Calculated properties

iodine-assisted abstraction BH3* + I* → BH2* + HI* on Mo(110) precovered with 6.2 I per nm², 1.12 nm² cell
functional: harmonic transition-state theory on optB88-vdW//rev-vdW-DF2
remark: the same calculation in rev-vdW-DF2 missed its lab check on clean surfaces' barriers; the barrier may be too high, as the path starts above the reactants' lowest state
log10 of the forward rate constant in site⁻¹ s⁻¹ at 200 °C and unit coverages: -7.2
log10 of the forward rate constant in site⁻¹ s⁻¹ at 300 °C and unit coverages: -3.5
log10 of the forward rate constant in site⁻¹ s⁻¹ at 400 °C and unit coverages: -0.8
300 °C reverse rate constant per site at unit coverages, log10(k/s⁻¹): 10.6